Q: What does DFT (r2SCAN) give for AuTaS2 [P63/mmc]?
A: The mean Bader charge (Au) is 0.17 e, the mean Bader charge (Ta) is 1.64 e and the mean Bader charge (S) is -0.90 e.

Q: What does hybrid DFT (HSE06) give for Cs2Hg3I8·H2O [Cm]?
A: The calculated band gap is 2.57 eV.